Calculated properties

BaAl4O7 in Pnma; r2SCAN meta-GGA; static dielectric constant 13.2
KCr₅S₈ in C2/m, No. 12, temp. 300 K; r2SCAN meta-GGA; median speed (heat carriers along the best direction) 2.2 km/s; median lifetime (heat carriers along the best direction) 4.2 ps
Na₂PtS₂ in Cmc2₁, No. 36, n-type carriers; HSE06 + SOC; Seebeck coefficient at 300 K (doping 1e+18 per cm³) -575 μV/K; Seebeck coefficient at 300 K (doping 1e+19 per cm³) -378 μV/K; Seebeck coefficient at 300 K (doping 1e+20 per cm³) -190 μV/K; Seebeck coefficient at 300 K (doping 1e+21 per cm³) -58 μV/K
R-niobium pentoxide in C2/m, No. 12, O 1s core-level photoemission; HSE06 hybrid DFT; binding energy from the valence band top 526.74 eV
yttrium tritelluride (YTe₃) in Cmcm, No. 63; r2SCAN+rVV10; vibrational free energy (50 K) 18 meV/atom; vibrational free energy (100 K) 12 meV/atom; vibrational free energy (200 K) -17 meV/atom; vibrational free energy (298 K) -57 meV/atom; vibrational free energy (600 K) -224 meV/atom; vibrational free energy (1000 K) -506 meV/atom
SiNF in Pmn2₁, No. 31; r2SCAN+rVV10 and r2SCAN; elastic constant (C44) 37.7 GPa; elastic constant (C55) 131 GPa; elastic constant (C66) 15.3 GPa
ScCu₄Si₂ in P4₂/mnm, No. 136; r2SCAN meta-GGA; electron phonon coupling lambda 0.34; three lowest branches share of lambda 16 %; superconducting temperature 0.00 K; superconducting temperature anisotropic 0.00 K; Sommerfeld coefficient with phonon enhancement 8.1 mJ/(K² mol of formula units); states of both spins at Fermi level 0.37 per eV per atom
Bi₂In₄S₉ in P2₁/m, No. 11; r2SCAN and r2SCAN+rVV10; electronic permittivity 8.15; ionic permittivity 21.7; refractive index 2.85; birefringence 0.209; reflectance below the gap 0.231; electronic polarisability 59.2 Å³ per formula unit
La₃Si₆N₁₁ in P4bm, No. 100; r2SCAN meta-GGA; refractive indices for light polarised (across c) 2.288; refractive indices for light polarised (along c) 2.214
In4SiS4 in Cc, electrons; r2SCAN + SOC (remark: The undoped crystal's own electrons and holes change the coefficient by 10 μV/K or more up to 10¹⁸ per cm³ at 900 K, and the second set's often at heavier doping and lower temperature too. Those values hang on the gap, and on giving electrons and holes the same relaxation time. r2SCAN usually makes a gap too narrow. HSE06 gives these bands a gap of 1.18 eV); Seebeck coefficient at 300 K (doping 1e+18 per cm³) -559 μV/K; Seebeck coefficient at 300 K (doping 1e+19 per cm³) -363 μV/K; Seebeck coefficient at 300 K (doping 1e+20 per cm³) -184 μV/K; Seebeck coefficient at 300 K (doping 1e+21 per cm³) -49 μV/K
SrCa(O₂)₂ in C2, No. 5; r2SCAN meta-GGA; strongest infrared line 248 cm-1; strongest infrared line's intensity 426 km/mol; total infrared intensity 1747 km/mol; highest polar longitudinal frequency 886 cm-1
silver chromium diselenide (AgCrSe₂) in R3m, No. 160; r2SCAN meta-GGA; rms displacement along one axis at 0 K (Ag) 0.070 Å; rms displacement along one axis at 0 K (Cr) 0.043 Å; rms displacement along one axis at 0 K (Se) 0.041 Å
AgZrF5 in Immm, holes; HSE06 + SOC; Seebeck coefficient at 600 K (doping 1e+18 per cm³) 805 μV/K; Seebeck coefficient at 600 K (doping 1e+19 per cm³) 606 μV/K; Seebeck coefficient at 600 K (doping 1e+20 per cm³) 408 μV/K; Seebeck coefficient at 600 K (doping 1e+21 per cm³) 208 μV/K
In₂TeSe₄ in I4/m, No. 87; r2SCAN+rVV10; percent change of axes for 1 percent of volume (a) 0.40; percent change of axes for 1 percent of volume (c) 0.19
CdSiAsP in I2₁2₁2₁, No. 24; r2SCAN meta-GGA (remark: signs depend on the cell's orientation); electrons' part of the Pockels coefficient (r63) 3.53 pm/V; electrons' part of the Pockels coefficient (r41) 3.59 pm/V; electrons' part of the Pockels coefficient (r52) 3.61 pm/V
Ba5Os3O15Cl in P63cm, at 300 K; r2SCAN meta-GGA; median free path (heat carriers) 14 nm; median speed (heat carriers) 1.8 km/s; median lifetime (heat carriers) 7.7 ps
copper (Cu), temp. 300 K; r2SCAN meta-GGA; frequency below which heat is carried (50%) 140 cm-1; frequency below which heat is carried (90%) 195 cm-1
Y2InSbO7 in Imma; r2SCAN meta-GGA; mean longitudinal polar phonon 60 meV
hexagonal strontium aluminate in P6₃, No. 173; r2SCAN meta-GGA; powder d 0.05 pm/V; largest d with pump and harmonic polarised alike 0.13 pm/V; Miller ratio 0.010 pm/V
Na₅AgGe₂S₇ in C2/c, No. 15; r2SCAN meta-GGA; rms displacement at 298 K (Ge, a) 0.113 Å; rms displacement at 298 K (Ge, b) 0.104 Å; rms displacement at 298 K (Ge, c) 0.109 Å; rms displacement at 298 K (S, a) 0.142 Å; rms displacement at 298 K (S, b) 0.121 Å; rms displacement at 298 K (S, c) 0.133 Å
BaMg3TiN4 in Cm; r2SCAN meta-GGA; strongest infrared line 521 cm-1; strongest infrared line's intensity 2313 km/mol; total infrared intensity 10014 km/mol; highest polar longitudinal frequency 783 cm-1
ZnMnSnO₄ in P4₁22, No. 91; r2SCAN+U and HSE06 (remark: signs depend on the cell's orientation); piezoelectric strain coefficient (d14) 1.4 pC/N
ErAgW₂O₈ in C2/m, No. 12, temp. 600 K; r2SCAN meta-GGA; cubic forces at classical thermal displacements percent of harmonic 20; four phonon percent of heat carrying phonons scattering 19; tunnelling percent of conductivity 46
Au₇P₁₀I in P3̄1m, No. 162, n-type carriers; HSE06 + SOC; Seebeck coefficient at 600 K (doping 1e+18 per cm³) -475 μV/K; Seebeck coefficient at 600 K (doping 1e+19 per cm³) -279 μV/K; Seebeck coefficient at 600 K (doping 1e+20 per cm³) -105 μV/K